According to transition-state theory on ωB97M-V//r2SCAN+rVV10, the reaction C5H13O2Si* + H2O → C5H14O3Si + H* at a full inhibitor layer of trimethoxy(propyl)silane (bound by Si(nPr)(OMe)3 + H* → SiC5H13O2* + CH4O; 1.6 per nm²) on non-crystalline Ta₂O₅ with 4.7 surface OH groups per square nanometer (1.27 nm² supercell, gas pressure 10 Pa) (remark: r2SCAN+rVV10 missed its lab check on layers' densities and losses; one patch of a glass that a learned potential made; other bonds change too; the loss may only thin the layer; the slab has a lower form; with estimated vibrations) has a log10 of net reaction events per site per second at 150 °C, disregarding competing reactions of -23.0, a log10 of net reaction events per site per second at 250 °C, disregarding competing reactions of -18.5, a log10 of net reaction events per site per second at 350 °C, disregarding competing reactions of -15.4 and a log10 of net reaction events per site per second at 450 °C, disregarding competing reactions of -13.1.